{"compound": "atomic O adsorbed on Mo(321) precovered with 1.2 PhEt per nm²", "system": "1.67 nm² cell, PhEt: ethylbenzene", "method": "rev-vdW-DF2", "net Bader charge of the adsorbate [e]": -1.04, "ΔΦ_ads [eV]": 0.10, "harmonic ν_max of the adsorbate [cm⁻¹]": 571}
{"compound": "HCO adsorbed on the (111) face of rhodium with an existing adlayer of 1.9 EtCp/nm²", "system": "surface cell area 1.57 nm²", "method": "rev-vdW-DF2", "net Bader charge of the adsorbate [e]": -0.49, "ΔΦ_ads [eV]": 0.06, "harmonic ν_max of the adsorbate [cm⁻¹]": 2809}
{"compound": "I atom adsorbed on Ir(111) at a CH2CHCH2 precoverage of 2.9 nm⁻²", "system": "surface cell area 1.03 nm²", "method": "rev-vdW-DF2", "net Bader charge of the adsorbate [e]": -0.06, "ΔΦ_ads [eV]": 0.04, "harmonic ν_max of the adsorbate [cm⁻¹]": 108}